Formula  Symmetry  Case  Theory  Remark  Result
amorphous SiO2 on amorphous InGaZnO4  -  O atom (bonded to 1 Si at 1.60 Å and 1 In at 2.01 Å with an angle of 136°; 1.5 Å from the defect's centre; 1.1 Å into the amorphous SiO2 from the interface) at interstitial H (charge +1; at the interface) in a stack  HSE06 ΔSCF  atoms' shifts narrowly missed their lab check; one small model of the interface; includes a wider rearrangement of the stack  O 1s core-level shift relative to the same atom in the defect-free structure 1.31 eV
amorphous indium gallium zinc oxide with an atomic ratio of In:Ga:Zn = 2:2:1  -  O atom (neighbours Ga at 1.81 Å (which has 4 O), In at 2.01 Å (5 O), Zn at 2.07 Å (4 O)), melt-quench model no. 4, without defects  LAK ΔSCF on r²SCAN geometries  not checked against measurements; a learned potential made the glass  XPS chemical shift ΔEb of the O 1s level relative to its mean in the defect-free film -0.11 eV
a-InGaZnO4  -  O atom (neighbours Zn at 1.94 Å (which has 4 O), Zn at 1.95 Å (4 O), Zn at 2.06 Å (5 O), In at 2.51 Å (6 O); 3.32 Å from the defect) at an O vacancy (charge 0; the missing O was bonded to 2 In and 2 Zn; nearest metals In at 1.7 Å, Zn at 1.8 Å, In at 2.4 Å, Ga at 3.0 Å and Zn at 3.5 Å)  LAK ΔSCF on r²SCAN geometries  not checked against measurements; a learned potential made the glass; includes a lasting rearrangement of the glass  XPS chemical shift ΔEb of the O 1s level relative to its mean in the defect-free film -0.72 eV
amorphous indium gallium zinc oxide with an atomic ratio of In:Ga:Zn = 1:3:6  -  O atom (of a hydroxyl; neighbours Ga at 1.89 Å (which has 3 O), Ga at 1.95 Å (4 O); H at 0.988 Å; 0.99 Å from the defect) at an O vacancy holding two H (charge +2; as one H on metal and a hydroxyl; the missing O was bonded to 1 Ga and 3 Zn; nearest metals Ga at 1.7 Å, Zn at 2.0 Å, Zn at 2.1 Å, Zn at 2.4 Å and Ga at 3.3 Å)  LAK ΔSCF on r²SCAN geometries  a learned potential made the glass; includes a lasting rearrangement of the glass; without the cell's charged background, about 0.2 eV higher per unit of positive charge  XPS chemical shift ΔEb of the O 1s level relative to its mean in the defect-free film 2.03 eV
amorphous La2O3 on amorphous HfO2  -  O atom (bonded to 4 Hf at 2.10 to 2.32 Å; 3.6 Å into the amorphous HfO2 from the interface) in a stack  r²SCAN ΔSCF on HSE06 geometries  atoms' shifts narrowly missed their lab check; one small model of the interface; includes this model's interface dipole  O 1s binding energy shift relative to the average inside the amorphous La2O3 1.84 eV
fluorinated wurtzite ZnO(0001), with 5.6 bridging F per nm²  -  surface O atom (bonded to 4 Zn; 1.7 Å below the surface's top heavy atom; one of 6 alike)  PBEsol ΔSCF on r²SCAN+rVV10 geometries  its lab check passed, but had no case like this; the slab has an unscreened polarization field; the slab's own field lowers the top's lines by roughly 0.2 eV against the substrate's  O 1s binding energy shift relative to the substrate peak 0.01 eV
HfO2/SiO2 on Si(001)  -  O atom (bonded to 4 Hf at 2.10 to 2.23 Å; 4.9 Å into the amorphous HfO2 from the SiO2/HfO2 interface nearest the channel's upper face) in a stack  PBEsol ΔSCF on HSE06 geometries  atoms' shifts narrowly missed their lab check; one small model of the interface; a final state kept from drawing electrons into an empty level; includes this model's interface dipole  ΔEB(O 1s) relative to the average inside the amorphous SiO2 on the upper channel face -1.04 eV; initial-state term of the O 1s XPS chemical shift, measured from the mean peak position within the amorphous SiO2 layer on the upper channel surface 0.19 eV; O 1s BE shift due to final-state effects, relative to the average line inside the amorphous SiO2 layer on the upper side of the channel -1.23 eV
quartz (silica)  P3221, #154  As-on-O substitution, charge -1, atom: O with 2 Si at 1.59 to 1.64 Å, 3.0 Å from the defect  HSE06 ΔSCF on r²SCAN geometries  such values missed their lab check  O 1s binding energy shift with respect to the pristine bulk -1.48 eV
a-Ga2O3  -  O atom (of a hydroxyl; neighbours Ga at 1.85 Å (which has 4 O), Ga at 2.16 Å (5 O); H at 0.985 Å; 0.99 Å from the defect) at an O vacancy holding two H (charge +2; as one H on metal and a hydroxyl; the missing O was bonded to 3 Ga; nearest metals Ga at 1.8 Å, Ga at 1.8 Å, Ga at 2.6 Å, Ga at 3.1 Å and Ga at 3.5 Å)  LAK ΔSCF on r²SCAN geometries  a learned potential made the glass; without the cell's charged background, about 0.2 eV higher per unit of positive charge  XPS chemical shift ΔEb of the O 1s level relative to its mean in the defect-free film 1.44 eV
amorphous HfO2 surface at a coverage of 6.7 OH per nm²  -  O atom (bonded to C, and to Hf of the surface) of intact adsorbed acetic acid, surface coverage 0.84 nm⁻²  HSE06 ΔSCF on r²SCAN+rVV10 geometries  not checked against measurements; one small patch, and a learned potential made the glass  O 1s core-electron binding energy shift (ΔCEBE) relative to O bound to C in an isolated AcOH molecule -0.86 eV
a-HfO2/1L-MoS2 heterostructure  -  O atom (bonded to 1 H at 1.01 Å and 3 Hf at 2.23 to 2.28 Å; bonded to the added H; 3.7 Å into the amorphous HfO2 from the interface) at interstitial H (charge +1; 3.7 Å into the amorphous HfO2 from the interface) in a stack  PBEsol ΔSCF on HSE06+D3(BJ) geometries  atoms' shifts narrowly missed their lab check; one small model of the interface  O 1s XPS peak shift toward higher binding energy from the average position inside the amorphous HfO2 before the defect is introduced 1.09 eV; ΔE_init(O 1s) relative to the mean binding energy inside defect-free a-HfO2 0.65 eV; O 1s CLS, screening part (ref. mean line inside defect-free a-HfO2) 0.44 eV
a-Al2O3-coated a-InGaZnO4  -  O atom (bonded to 1 H at 0.98 Å, 1 Ga at 1.91 Å and 1 Zn at 1.92 Å; bonded to the added H; 1.7 Å into the amorphous InGaZnO4 from the interface) at an O vacancy with added 2 H (charge +4; 1.8 Å into the amorphous InGaZnO4 from the interface) in a stack  HSE06 ΔSCF  atoms' shifts narrowly missed their lab check; one small model of the interface; includes a wider rearrangement of the stack; atoms move off their sites; the passivant doesn't stay bonded at the defect; the defect has rebonded away from its first site  O 1s XPS peak shift toward higher binding energy from the average position inside the amorphous InGaZnO4 before the defect is introduced 2.78 eV
monoclinic HfO2(010) between TiN(001) electrodes with 3.7 more O per nm²  -  O atom (bonded to 2 Hf at 1.98 to 2.00 Å and 1 La at 2.21 Å; bonded to the added La; 2.4 Å into the monoclinic HfO2(010) from the electrode's outer plane) at La on Ti's site (0.5 Å outside the electrode's outer plane) in a stack  LAK ΔSCF on r²SCAN geometries  atoms' shifts narrowly missed their lab check; one small model of the interface; the shift's zero is unsure by a few tenths of an eV  binding-energy shift of the O 1s photoelectron line from its mean position in defect-free m-HfO2(010) at 3–5.5 Å from the metal -0.46 eV
amorphous In-Ga-Zn oxide (In:Ga:Zn = 4:1:1)  -  O atom (neighbours Zn at 1.94 Å (which has 5 O), In at 2.10 Å (6 O), In at 2.19 Å (6 O), In at 2.27 Å (6 O)), defect-free, quenched sample 4  HSE06 ΔSCF on r²SCAN geometries  not checked against measurements; a learned potential made the glass  XPS chemical shift ΔEb of the O 1s level relative to its mean in the defect-free film -0.39 eV
(001)Si/SiO2 structure (model no. 3)  -  O atom (bonded to 2 Si at 1.62 to 1.65 Å with an angle of 149°; 1.6 Å from the defect's centre; 0.3 Å into the Si from the interface) at a regular Si-Si bond with added 2 F (charge 0; 0.6 Å into the Si from the interface) in a stack  HSE06 ΔSCF  atoms' shifts narrowly missed their lab check; one small model of the interface; atoms move off their sites; includes this model's interface dipole  O 1s XPS peak shift toward higher binding energy from the average position inside the amorphous SiO2 before the defect is introduced -0.78 eV
SiO2 on the polar faces of 4H-SiC  -  O atom (bonded to 1 H at 0.97 Å and 1 Si at 1.65 Å with an angle of 112°; bonded to the added H; 3.1 Å into the amorphous SiO2 from the interface at the Si face (0001) of 4H-SiC) at interstitial H (charge +1; 3.8 Å into the amorphous SiO2 from the interface at the Si face (0001) of 4H-SiC) in a stack  PBEsol ΔSCF on HSE06 geometries  atoms' shifts narrowly missed their lab check; one small model of the interface; a bond of the stack has broken  O 1s XPS peak shift toward higher binding energy from the average position inside the amorphous SiO2 before the defect is introduced 1.42 eV; ΔE_init(O 1s) relative to the mean binding energy inside defect-free a-SiO2 1.31 eV; O 1s CLS, screening part (ref. mean line inside defect-free a-SiO2) 0.11 eV
rutile tin dioxide  P42/mnm, #136  defect pair of a Zn-on-Sn substitution and H in an interstitial position, charge -1, atom: O with 1 H at 0.99 Å, 2 Sn at 2.10 to 2.14 Å and 1 Zn at 2.35 Å, 1.0 Å from the defect  PBEsol ΔSCF on r²SCAN geometries  such values missed their lab check  O 1s binding energy shift with respect to the pristine bulk 1.07 eV
amorphous In-Ga-Zn oxide (In:Ga:Zn = 3:1:2)  -  O atom (neighbours Zn at 1.98 Å (which has 4 O), Ga at 2.01 Å (5 O), In at 2.14 Å (5 O), In at 2.37 Å (4 O); 2.31 Å from the defect) at an O vacancy holding one H (charge -1; as H on metal; the missing O was bonded to 2 In and 2 Zn; nearest metals In at 1.3 Å, In at 1.7 Å, In at 2.8 Å, Zn at 3.8 Å and Ga at 3.8 Å)  LAK ΔSCF on r²SCAN geometries  not checked against measurements; a learned potential made the glass; metals trap two of the electrons, and in HSE06 such forms are almost never as stable as charge +1; without the cell's charged background, about 0.2 eV higher per unit of positive charge  XPS chemical shift ΔEb of the O 1s level relative to its mean in the defect-free film -0.91 eV
(0001) face of SiC (4H polytype) in which every outermost silicon atom carries one hydrogen atom  -  O atom (in OH; bonded to H, and to Si of the surface; accepting an H bond from O) of reacted O2 (split into 2 × OH (with H from the slab, on Si)), surface coverage 1.02 nm⁻²  HSE06 ΔSCF on r²SCAN+rVV10 geometries  not checked against measurements; other products may be lower  O 1s chemical shift referenced to the oxygen atom bonded to 2 H in the free H2O molecule -2.34 eV
amorphous Al2O3 on amorphous SiO2  -  O atom (bonded to 2 Si at 1.62 to 1.63 Å with an angle of 135°; 6.1 Å into the amorphous SiO2 from the interface) in a stack  PBEsol ΔSCF on HSE06 geometries  atoms' shifts narrowly missed their lab check; one small model of the interface; includes this model's interface dipole  O 1s binding energy shift relative to the average inside the amorphous Al2O3 0.69 eV; O 1s BE shift due to initial-state effects, relative to the average BE inside the a-Al2O3 layer 0.04 eV; ΔBE(O 1s) from final-state screening (vs. a-Al2O3 interior average) 0.65 eV
ordered Hf0.5Zr0.5O2  Pc, #7  F-on-O substitution, polar orthorhombic phase, Hf and Zr in alternate (001) planes, charge -1, on the O site with 2 Zr at 2.03 to 2.16 Å and 1 Hf at 2.13 Å, atom: O with 2 Zr at 2.08 to 2.21 Å, 2 Hf at 2.10 to 2.61 Å, 1 F at 2.44 Å and 2 O at 2.49 to 2.57 Å, 2.4 Å from the defect  PBEsol ΔSCF on r²SCAN geometries  such values missed their lab check  O 1s BE shift referenced to the same crystallographic site in the pristine host -0.14 eV; ΔEB(O 1s) relative to the perfect-crystal O site average -0.36 eV
Si(001) with an overlayer of Si4O5N2  -  O atom (bonded to 3 Si at 1.77 to 1.80 Å; 0.2 Å from the defect's centre; 3.6 Å into the amorphous Si4O5N2 from the interface) at an N vacancy (charge +1; 3.7 Å into the amorphous Si4O5N2 from the interface) in a stack  r²SCAN ΔSCF on HSE06 geometries  atoms' shifts narrowly missed their lab check; one small model of the interface; atoms move off their sites  O 1s XPS peak shift toward higher binding energy from the average position inside the amorphous Si4O5N2 before the defect is introduced 2.77 eV
SiO2 on the polar faces of GaN  -  O atom (bonded to 1 H at 1.03 Å, 1 Si at 1.65 Å and 1 Ga at 1.94 Å; bonded to the added H; 1.8 Å into the amorphous SiO2 from the interface at the N face (000-1) of GaN) at interstitial H (charge +1; 2.4 Å into the amorphous SiO2 from the interface at the N face (000-1) of GaN) in a stack  PBEsol ΔSCF on HSE06 geometries  atoms' shifts narrowly missed their lab check; one small model of the interface  O 1s core-level shift relative to the same atom in the defect-free structure 2.92 eV; initial-state term of ΔEB(O 1s) relative to the same atom in the defect-free model 2.71 eV; ΔEB^final(O 1s), screening term only, vs. the same atom without the defect 0.21 eV
aluminum nitride (AlN)  -  defect pair of an O-on-N substitution and a missing N atom, charge 0, atom: O with 4 Al at 1.83 to 2.10 Å, part of the defect  HSE06 ΔSCF on r²SCAN geometries  such values missed their lab check  O 1s XPS chemical shift vs. O on the N site (q = +1) -1.55 eV
a-Al2O3-coated a-In3GaZn2O8  -  O atom (bonded to 2 Al at 1.72 to 1.93 Å and 1 In at 2.11 Å; 2.4 Å from the defect's centre; 0.9 Å into the amorphous Al2O3 from the interface) at an O vacancy (charge +2; 0.1 Å into the amorphous In3GaZn2O8 from the interface) in a stack  r²SCAN ΔSCF on HSE06 geometries  atoms' shifts narrowly missed their lab check; one small model of the interface; includes a wider rearrangement of the stack; atoms move off their sites  O 1s core-level shift relative to the same atom in the defect-free structure 0.81 eV
amorphous indium gallium zinc oxide with an atomic ratio of In:Ga:Zn = 1:2:1  -  O atom (neighbours Ga at 1.90 Å (which has 4 O), Zn at 1.99 Å (4 O), In at 2.13 Å (6 O), In at 2.20 Å (6 O)), melt-quench model no. 4, without defects  HSE06 ΔSCF on r²SCAN geometries  not checked against measurements; a learned potential made the glass  XPS chemical shift ΔEb of the O 1s level relative to its mean in the defect-free film 0.54 eV
a-HfO2-coated a-SiO2  -  O atom (bonded to 3 Hf at 1.92 to 2.13 Å; 3.9 Å from the defect's centre; 3.2 Å into the amorphous HfO2 from the interface) at an O vacancy (charge +2; 5.5 Å into the amorphous HfO2 from the interface) in a stack  r²SCAN ΔSCF on HSE06 geometries  atoms' shifts narrowly missed their lab check; one small model of the interface  O 1s core-level shift relative to the same atom in the defect-free structure 0.67 eV
amorphous indium gallium zinc oxide with an atomic ratio of In:Ga:Zn = 2:1:1  -  O atom (neighbours Zn at 2.00 Å (which has 3 O), In at 2.06 Å (5 O), In at 2.11 Å (5 O); 2.92 Å from the defect) at an O vacancy (charge 0; the missing O was bonded to 3 In and 1 Zn; nearest metals Zn at 1.8 Å, In at 1.9 Å, In at 2.1 Å, In at 2.2 Å and In at 3.6 Å)  HSE06 ΔSCF on r²SCAN geometries  not checked against measurements; a learned potential made the glass; includes a lasting rearrangement of the glass  XPS chemical shift ΔEb of the O 1s level relative to its mean in the defect-free film -0.73 eV
2H-tungsten diselenide  -  defect pair of an O-on-Se substitution and a missing W atom, 2H polytype, at the measured lattice, charge -2, atom: O with 2 W at 1.95 to 1.97 Å, part of the defect  HSE06 ΔSCF on r²SCAN geometries  such values missed their lab check; the ground state's spin is unsure  O 1s XPS chemical shift vs. O on the Se site (q = 0) -1.81 eV
h-boron nitride  P63/mmc, #194  defect pair of an O-on-N substitution and a missing B atom, at the measured lattice, charge -2, atom: O with 2 B at 1.37 Å, part of the defect  r²SCAN ΔSCF  such values missed their lab check  O 1s XPS chemical shift vs. O on the N site (q = +1) -5.40 eV; initial-state O 1s binding-energy shift with respect to the O_N defect with charge +1 -5.60 eV; final-state screening term in ΔEB(O 1s) relative to O_N(q = +1) 0.20 eV
bare, unpassivated (0001) surface of the α polymorph of Al2O3  -  O atom (in C3H5O2; bonded to C, and to Al of the surface) of reacted EtCOOH (split into C3H5O2 (on Al) and H (on O)), surface coverage 0.73 nm⁻²  HSE06 ΔSCF on r²SCAN+rVV10 geometries  not checked against measurements; other products may be lower  core-level O 1s binding-energy shift (relative to O bonded to C in gaseous EtCOOH) -0.61 eV
amorphous InGaO_x (In/Ga = 1/2)  -  O atom (neighbours Ga at 1.83 Å (which has 4 O), In at 2.08 Å (5 O), In at 2.08 Å (4 O); 2.09 Å from the defect) at an O vacancy holding one H (charge +1; as H on metal; the missing O was bonded to 4 In; nearest metals In at 2.1 Å, In at 2.2 Å, In at 2.3 Å, Ga at 3.3 Å and In at 3.6 Å)  r²SCAN ΔSCF  not checked against measurements; a learned potential made the glass; without the cell's charged background, about 0.2 eV higher per unit of positive charge  XPS chemical shift ΔEb of the O 1s level relative to its mean in the defect-free film -0.09 eV